Computed values

## monoclinic InAl7N8 (Cm, monoclinic), point defect Sn_In, an ordered alloy, with the pure elements as reservoirs
r2SCAN with HSE06 band edges results
remark: not checked against measurements
formation energy with Fermi level in mid gap: 0.06 eV
most stable charge with Fermi level in mid gap: 1 e

## SiMe3(OMe) adsorbed on amorphous SiO2 with 2.1 OSiMe3 and 2.1 OH per nm², coverage 0.69 per nm², intact
r2SCAN+rVV10 results
remark: not checked against measurements; one small patch, and a learned potential made the glass
adsorption energy (negative if bound): -0.78 eV

## first transition state in the aqueous cleavage of the Ge-H bond of GeH(SiH3)F-H (a cluster model of SiGe) by F⁻, 3 further explicit waters, etchant at 1 mol/L, associative path; at this point: Ge-O forms and 2 H transfers
ωB97M-V/SMD//B3LYP-D4 results
Ge-H Wiberg bond order (bond to the leaving group): 0.93
intrinsic atomic orbital charge on the central Ge: 0.69 e
intrinsic atomic orbital charge on the leaving H: -0.12 e
Ge-O Wiberg bond order (forming bond): 0.38

## amorphous phase of In-Ga-Zn-O with 3:1:2 cation stoichiometry, O atom (bonded to 1 In and 2 Zn at 1.92 to 2.05 Å), defect-free, quenched sample 1
HSE06 on r2SCAN geometries results
remark: such values missed their lab check; a learned potential made the glass
quadrupole coupling C_Q of ¹⁷O: 4.81 MHz

## pair of neutral Mg and Pd atoms in vacuum, lowest electronic state found, positive if the Pd end is positive
scalar-relativistic r2SCAN results
dipole moment (1.1 Å apart): -0.04 D
dipole moment (1.2 Å apart): 0.51 D
dipole moment (1.3 Å apart): 0.45 D
dipole moment (1.4 Å apart): -0.09 D
dipole moment (1.5 Å apart): -0.48 D
dipole moment (1.6 Å apart): -0.76 D

## second transition state in the aqueous cleavage of the Si-Si bond of Si(OH)3-SiH3 (a cluster model of silicon) by water, 4 further explicit waters, in pure water, associative path; at this point: Si-Si breaks and 2 H transfers
ωB97M-V/SMD//B3LYP-D4 results
Si-Si Wiberg bond order (bond to the leaving group): 0.33
intrinsic atomic orbital charge on the central Si: 1.82 e
intrinsic atomic orbital charge on the leaving Si: -0.20 e

## the gas-phase dissociative ionization e⁻ + RhMe(CO)3 → RhMe(CO)2 + CO⁺ + 2 e⁻
B2GP-PLYP-D3(BJ)//ωB97X-D3(BJ) results
remark: not checked against measurements
thermochemical threshold energy at 0 K: 15.60 eV

## orthorhombic YSi (Cmcm, orthorhombic), V_Y–V_Si complex
PBEsol results
remark: the same calculation in r2SCAN missed its lab check on diffusion in compounds; a lower path may exist
migration barrier (along a): 1.86 eV
activation energy of diffusion, formation plus migration (along a, stoichiometric crystal at 300 °C): 5.65 eV
migration barrier (along b): 1.86 eV
activation energy of diffusion, formation plus migration (along b, stoichiometric crystal at 300 °C): 5.65 eV
migration barrier (along c): 1.39 eV
activation energy of diffusion, formation plus migration (along c, stoichiometric crystal at 300 °C): 5.18 eV

## interstitial O in amorphous In-Zn-O with an In/Zn atomic ratio of 2/1, at a site where it rests at charge 0 as a peroxide ion, with O bonded to In at 2.22 Å, In at 2.25 Å, and O bonded to In at 2.22 Å, In at 2.31 Å, Zn at 2.40 Å
HSE06 results
remark: a learned potential made the glass; not checked against measurements, and a related check on crystals missed; a single hole may be bound too weakly; one site in one model
transition level below conduction band (0/-1): 0.17 eV
transition level below conduction band (-1/-2): 0.98 eV
transition level above valence band (0/-1): 1.81 eV
transition level above valence band (-1/-2): 1.00 eV

## amorphous phase of In-Ga-Zn-O with 1:2:1 cation stoichiometry, Ga atom (bonded to 5 O; 3.86 Å from the defect) at an O vacancy holding two H (charge +2; as one H on metal and a hydroxyl; the missing O was bonded to 2 In, 1 Ga and 1 Zn; nearest metals Zn at 2.0 Å, Ga at 2.1 Å, In at 2.5 Å, In at 2.9 Å and Ga at 3.2 Å)
r²SCAN results
remark: not checked against measurements; a learned potential made the glass; without the cell's charged background, about 0.2 eV higher per unit of positive charge; with the core hole its sign may differ
initial-state Ga 1s binding-energy shift (relative to its element's mean in the defect-free film): 0.16 eV
initial-state Ga 1s binding-energy shift (relative to the same atom without the defect): -0.10 eV

## Si(100) (2×1) reconstructed surface with every dimer atom capped by one H, reaction Si-H* + GeH4 → Si-GeH3* + H2, 1.18 nm² cell
r2SCAN+rVV10 results
remark: this method missed its lab check on barriers; a lower path may exist
activation barrier (from the adsorbed state): 2.35 eV
transition-state energy (relative to the separated reactants): 2.16 eV

## pair of neutral Co and Au atoms in vacuum, lowest electronic state found, relative to the separate atoms
scalar-relativistic Hartree-Fock results
remark: not checked against measurements
interaction energy (0.35 Å apart): 7594.9 eV
interaction energy (0.4 Å apart): 5149.6 eV
interaction energy (0.45 Å apart): 3619.5 eV
interaction energy (0.5 Å apart): 2611.7 eV
interaction energy (0.6 Å apart): 1397.3 eV
interaction energy (0.7 Å apart): 764.2 eV

## pristine Ru(0001) against a methylated amorphous SiO2 model of SiOCH bearing 2.8 Si-CH3 and 1.4 OH groups per nm², initial uptake of RuO4 after the inhibitor (dimethylamino)trimethylsilane (100 Pa; a layer with a one-molecule gap in each cell wherever it stays, which leaves SiOCH with none), precursor at 10 Pa
transition-state theory on optB88-vdW//r2SCAN+rVV10 (no better than guessing on published processes) results
remark: r2SCAN+rVV10 missed its lab check on sticking probabilities; first steps on ideal surfaces, not a film's selectivity; one patch of a glass that a learned potential made; the slab may have a lower form; this approach missed its lab check on selectivity; uptake on Ru(0001) may be too high; uptake on SiOCH may be too low
log10 of the uptake rate on Ru(0001) over that on SiOCH (150 °C): 12.0
log10 of the uptake rate on Ru(0001) over that on SiOCH (250 °C): 10.5
log10 of the uptake rate on Ru(0001) over that on SiOCH (350 °C): 9.5

## gaseous c-C2H4O, name: ethylene oxide
r2SCAN-D4//ωB97X-D3(BJ) results
remark: this method's mean absolute error is over its lab check's limit
vertical ionization energy: 10.42 eV

## the aqueous oxidation of the Si-H bond of SiF3-H by HO2⁻, 3 further explicit waters, etchant at 1 mol/L, multistep oxidation
DLPNO-CCSD(T)/CBS//B3LYP-D4 plus ωB97M-V/SMD solvation results
remark: this method missed its lab check; the change with temperature is unreliable
log10 of the Eyring rate per bond in s⁻¹ (80 °C, 1 mol/L of etchant): 3.4

## initially clean Cu(100) after adsorption of 3.9 H atoms per nm², 1.01 nm² cell
r2SCAN+rVV10 results
number of broken back bonds in the cell: 0.0

## AlN, point defect Al_N, charge +3, spin 1/2, about C1 symmetry, nucleus: Al with 3 N at 1.79 to 1.94 Å and 1 Al at 2.31 Å, 2.31 Å from the atom with the most spin
r2SCAN on HSE06 geometries results
remark: this charge is never the stable one; the isotropic part lacks core polarization
isotropic ²⁷Al hyperfine coupling a: 126 MHz
axial ²⁷Al hyperfine coupling b (A∥ = a + 2b): 23.3 MHz

## orthorhombic TiSi2 (Cmcm, orthorhombic), point defect V_Si, the 4c Si site whose nearest neighbor is Si at 2.38 Å
RPBE + defect scattering theory results
remark: not checked against measurements
residual resistivity in the dilute limit (averaged over directions): 45.0 μΩ cm per at.%

## monoclinic HfO2 (P2_1/c, monoclinic), point defect Mo_Hf, charge -3, spin 1/2, about C1 symmetry, nucleus: O with 3 Hf at 2.08 to 2.14 Å, 2.77 Å from the atom with the most spin
DD-PBE0 on HSE06 geometries results
remark: this charge is never the stable one
isotropic ¹⁷O hyperfine coupling a: -18.6 MHz
axial ¹⁷O hyperfine coupling b (A∥ = a + 2b): -3.13 MHz
quadrupole coupling eQVzz/h of ¹⁷O: 1.55 MHz
net spin on the atom (in its Voronoi cell): 0.028 electrons

## monoclinic GaAl7N8 (Cm, monoclinic), point defect Mo_i, an ordered alloy
r²SCAN results
remark: the spin is unsure; a lower state may be missing
local moment on the Mo atom (charge +3, in its PAW sphere): 2.15 μB
local moment on the Mo atom (charge +2, in its PAW sphere): 1.45 μB
local moment on the Mo atom (charge +1, in its PAW sphere): 0.74 μB
local moment on the Mo atom (charge -1, in its PAW sphere): 0.13 μB

## the gas-phase dissociative electron attachment e⁻ + SiCl2(NH2)2 → SiCl2(NH2) + NH2⁻
PBE0-D3(BJ)//ωB97X-D3(BJ) results
remark: not checked against measurements
thermochemical threshold energy at 0 K: 4.02 eV

## Be-alloyed rock-salt MgO containing 2 Be in place of Mg per 16 formula units, one quasi-random cell, (001) film at +1% biaxial strain, space group P1, pseudocubic axes a ≤ b, single domain at 0 K and fixed strain
r2SCAN+rVV10 with PBEsol's Born charges and ε∞ results
remark: not checked against measurements; r2SCAN+rVV10 misses the rise in permittivity seen in real (Be,Mg)O films
permittivity between fields of ±1 MV/cm (normal to the film): 8.83
polarization induced by 1 MV/cm (normal to the film, in the stiffer sense): 0.69 μC/cm²
energy density stored at 1 MV/cm (normal to the film, in the stiffer sense): 0.34 J/cm³

## the transition state in the aqueous cleavage of the Si-C bond of Si(CH3)2(OH)-CH3 (a cluster model of a low-k organosilicate) by F⁻, 3 further explicit waters, etchant at 1 mol/L, direct path with no adduct; at this point: Si-F forms, Si-C breaks and H transfer
B3LYP-D4/C-PCM results
Si-C distance (bond to the leaving group): 2.529 Å
magnitude of the imaginary frequency: 975 cm-1
Si-F distance (forming bond): 1.726 Å
angle between the forming bond and the bond to the leaving group: 169 degrees

## Al(CH3)2F adsorbed on the Rh(111) surface
optB88-vdW//rev-vdW-DF2 results
remark: the same calculation in rev-vdW-DF2 missed its lab check on binding energies; some starts fell apart, so it may be short-lived
harmonic free energy of adsorption at 10 Pa (200 °C): -0.54 eV
harmonic free energy of adsorption at 10 Pa (300 °C): -0.27 eV
harmonic free energy of adsorption at 10 Pa (400 °C): -0.01 eV